First-principles data

When Cl on Te's site next to interstitial H in ZnTe (F-43m) (charge 0, C2v symmetry) is calculated with RPBE at r2SCAN's lattice, the ⟨d(H–Zn)⟩ (defect H, 2 neighbors, 64-site cell, 1 k-point) is 1.716 Å and the ⟨d(Cl–Zn)⟩ (defect Cl, 2 neighbors, 64-site cell, 1 k-point) is 2.409 Å.